[r²SCAN with HSE06 band edges] ferroelectric orthorhombic ZrO2, Cl_O center, substitutional site 4a, first coordination shell 3 × Zr and 1 × O, average site-to-neighbour distance 2.23 Å (remark: a further charge may be stable; this method missed its lab check): highest stable defect charge state = 1 e, lowest value of q among the stable charge states = -1 e
[r²SCAN+rVV10] amorphous SiO_x (x = 1.75) in a supercell of composition Si40O70, reaction Si-O + HF → Si-F + H-O of one molecule with one Si-O bond, host alone without the guest molecule, one representative 1.62 Å bond in a 125° Si–O–Si linkage, with 4 O ligands on the Si to be attacked and 2 Si on the leaving O (remark: the glass is a bond-switching model): Bader charge on the attacked Si atom = 3.26 e, q_Bader(leaving O) = -1.63 e
[DFT-r2SCAN] ZrB2 (space group P6/mmm), Ru migration by the interstitial mechanism (remark: not checked against measurements): migration barrier within the (001) plane = 2.42 eV, migration barrier in all three dimensions = 2.93 eV, energy of the true interstitial relative to the lowest-energy configuration, in which it occupies a host site = 1.80 eV, interstitial migration energy E_m along a path that never takes a substitutional site = 0.62 eV
[r²SCAN+rVV10] initially bare Ir(111), after adsorbing 11.8 N per nm², 0.76 nm² cell: mean Bader charge before modification of surface Ir bonded to 2 N of the added atoms = -0.07 e, post-modification mean Bader charge of surface Ir bound to 2 added N = 0.48 e, d_bb(Ir–Ir), mean over intact back bonds, before modification, surface Ir bonded to 2 added N = 2.699 Å, avg. Ir-Ir back bond length, modified surface, intact bonds, surface Ir with 2 added N = 2.743 Å
[PBEsol + non-self-consistent spin-orbit coupling on rescaled r²SCAN geometries] WC (space group #187), unsupported 0.99-nm-thick nanosheet with (0001) faces, made, conduction along [11-20] at 300 K, 7 layers of atoms, each face ending in tungsten (remark: not checked against measurements): ballistic Landauer conductance per width = 6.77 G₀/nm, ballistic electrical conductance divided by cross-section area = 0.530 ×10¹⁵ S/m², bulk-normalized ballistic conductance per area = 1.78, relative conductivity σ/σ_bulk (constant-τ approximation, same τ for both) = 1.79
[RPBE//r²SCAN+rVV10] bare Cu(111), reaction SiMe3Cl → C3H8ClSi* + H* (by C-H scission; SiMe3Cl = chlorotrimethylsilane), 0.88 nm² cell (remark: r2SCAN+rVV10 missed its lab check on barriers): barrier height measured from the adsorbed state = 1.82 eV, transition-state level, with the zero of energy at the separated reactants = 2.22 eV
[HSE06 on r²SCAN geometries] amorphous In-Ga-Zn oxide (In:Ga:Zn = 4:2:3), Ga atom (bonded to 4 O; 2.43 Å from the defect) at interstitial H (charge -1; as a hydroxyl; nearest metals Ga at 2.4 Å, Zn at 2.5 Å, Ga at 2.8 Å, Ga at 2.9 Å and In at 3.0 Å) (remark: such values missed their lab check; a learned potential made the glass; it may ionize in a larger cell; metals trap two of the electrons, and in HSE06 such forms are almost never as stable as charge +1; includes a lasting rearrangement of the glass): gallium-71 quadrupolar coupling C_Q = 8.9 MHz
[ωB97M-V//ωB97X-D3(BJ)] gaseous NiBr(NH2), name: amidobromonickel: lowest-energy spin multiplicity = 3
[DFT-r2SCAN] Cl substituting for Ru at the Σ5 (310)[001] symmetric tilt grain boundary in CsCl-type RuAl, 1.18 solute atoms per nm²: minimum Cl-Al distance = 2.32 Å, minimum Cl-Ru distance = 2.33 Å, Bader charge q_B of the Cl impurity = -0.82 e, expansion normal to the boundary relative to the clean boundary = 0.08 Å
[DFT (LDA)] HfO2 in the orthorhombic Pbcn structure with 3.12% Gd and 3.12% Ta substitution on the cation sublattice, σ = 0, single SQS configuration, Hf30GdTaO64 (remark: not checked against measurements; 4f levels left out): calculated energy gap (counting any defect levels) = 4.32 eV
[r²SCAN+rVV10] β-phase Si3N4 (0001) surface functionalized with NH2 at 6.0 groups/nm² and NH at 6.0 groups/nm², etch step (*N)2(*NH)ZrF + HF(g) → (*N)2ZrF2···*NH2 (HF adding across the Zr-N back bond (to *NH); Zr in place of the reacting Si atom; the site also has a dative bond to *NH), 1.50 nm² supercell (remark: so low a frequency is only rough): TS imaginary frequency (lower bound) = 89 1/cm
[r²SCAN+rVV10] layered hexagonal AlN alloyed with Sc (27.1% of the cation sublattice), flat layers imposed, Al35Sc13N48 SQS supercell, one configuration, coherent with wurtzite (0001) at -1% biaxial strain: average Bader charge of Al = 2.52 e, average Bader charge of Sc = 1.84 e, average Bader charge of N = -2.34 e
[r²SCAN + T-matrix and Boltzmann transport] rock salt MgO, B_Mg center, q = -1, B relaxed off-site, no electron–phonon scattering, defect density 1e20 cm⁻³ (remark: this method missed its lab check on dopants that give free carriers; the defect's scattering is probably a little low): mean defect scattering rate of 2 THz phonons = 1.1 ns⁻¹, mean defect scattering rate of 3 THz phonons = 7.8 ns⁻¹, mean defect scattering rate of 4 THz phonons = 50 ns⁻¹, mean defect scattering rate of 6 THz phonons = 180 ns⁻¹, mean defect scattering rate of 8 THz phonons = 170 ns⁻¹, mean defect scattering rate of 12 THz phonons = 210 ns⁻¹
[RPBE//rev-vdW-DF2] elementary step CCCCC* → CCCC* + C* on CoSi2(111) with Si termination (remark: not checked against measurements; the surface itself rearranges): energy of reaction with all species adsorbed separately = 1.22 eV
[RPBE on r²SCAN+rVV10 geometries] one Cd atom on free-standing monolayer h-BN with a six-atom hole (one ring) whose 6 rim atoms each carry one H (remark: the same calculation in r2SCAN+rVV10 missed its lab check): binding energy at the most stable site, relative to the free atom (positive = bound) = -0.14 eV, energy at the top of the pass-through barrier, relative to the atom far from the sheet = 2.12 eV, ΔE at the most stable site, relative to an adatom on the defect-free sheet = 0.02 eV, energy difference between the penetration transition state and an adatom on the pristine sheet, positive if the transition state is higher = 2.00 eV
[transition-state theory on optB88-vdW//r²SCAN+rVV10] amorphous HfO2 surface with an OH density of 6.7 nm⁻², reaction Hf(NEtMe)4 → HfC12H32N4(H)* (in which the surface's O-H bond parts, with what it took from the surface in brackets; Hf(NEtMe)4 = tetrakis(ethylmethylamido)hafnium) at a full inhibitor layer of trimethoxy(propyl)silane (bound by Si(nPr)(OMe)3 + H* → SiC5H13O2* + CH4O; 2.5 per nm²), 1.19 nm² periodic slab, gas held at 10 Pa (remark: not checked against measurements; an unconfirmed saddle; one patch of a glass that a learned potential made; other bonds change too; with estimated vibrations): common logarithm of the rate coefficient for the reverse process (per second) at 250 °C = 2.3